First-principles data

a single Ir adatom on Rh(111) under 3% of biaxial compression
functional: DFT-PBEsol
remark: functionals disagree on its spin
d_min(adatom–Rh) at the saddle point of the lowest-energy hopping path: 2.38 Å
saddle-point height over the outermost atom of the clean surface, lowest-energy hopping path: 1.92 Å
QTAIM (Bader) charge at the saddle point of the lowest-barrier hop: -0.11 e
absolute Hirshfeld spin moment of the adatom at the saddle point of the easiest hop: 0.00 Bohr magnetons

elemental tantalum (Im-3m, #229), freestanding (111) thin film (t = 0.48 nm), conduction along [1-21] at 300 K, 5 atomic planes thick
functional: PBEsol on rescaled r²SCAN geometries
remark: not checked against measurements; functionals differ widely on its moments
conductance per unit width in the ballistic limit: 5.14 G₀/nm
ballistic conductance per unit cross-sectional area: 0.840 ×10¹⁵ S/m²
area-normalized ballistic conductance relative to bulk: 0.465
electrical conductivity normalized to the bulk value for the same constant relaxation time: 0.271

wurtzite AlN with Y on 16.7% of the cation sites, with the dopants filling adjacent basal planes in turn, stress-free, Al40Y8N48 cell, uniform polarization reversal through the layered hexagonal structure
functional: DFT-PBEsol
half of the polarisation reversal 2P_s along the c-axis: 123.7 μC/cm²

single Cl atom on a pristine freestanding h-BN monolayer, at the top of the permeation barrier
functional: RPBE-D3(0) on r²SCAN+rVV10 geometries
remark: bonds of the sheet break open
M_tot (spin): 1 Bohr magnetons

gas-phase dissociative electron attachment e⁻ + GaMe2(SH) → GaMe2⁻ + SH
functional: CCSD(T)//ωB97X-D3(BJ)
remark: not checked against measurements
E_th (thermochemical, 0 K): 2.80 eV

tetragonal (P42/nmc) ZrO2:Y with Y at a cation-site fraction of 6.25% and compensating V_O at an O-site fraction of 1.56%, lattice-matched to the polar phase's (111) plane under +3% biaxial strain, own minimum-energy orientation, cation disorder from a single Zr30Y2O63 SQS
functional: DFT (LDA)
remark: the same calculation in r2SCAN+rVV10 missed its lab check; the tetragonal cell is distorted, and is tetragonal only on average
mean static k value at fixed strain: 42.2
out-of-plane static permittivity at fixed strain, fourfold axis about 55° from the film normal: 24.9
minimum principal static dielectric constant (clamped, constant strain): 21.8
second-largest principal static permittivity at constant strain: 36.9
largest principal static dielectric constant at fixed strain: 67.9

decomposition of surface-bound CH3F to surface-bound CH3 and fluorine adatom on Ru(0001)
functional: rev-vdW-DF2
remark: this method missed its lab check
intrinsic activation energy of the surface step, from the adsorbed reactant: 1.32 eV
TS energy vs. gas-phase reactant: 1.04 eV

(2×1)-reconstructed Si(100) with one H on every dimer atom after H→I exchange of 6.8 per nm², 1.18 nm² supercell
functional: r²SCAN+rVV10
remark: this method missed its lab check on level shifts
highest occupied state of the slab's upper half relative to the vacuum level: -5.51 eV
conduction band minimum of the slab's upper half relative to vacuum: -4.34 eV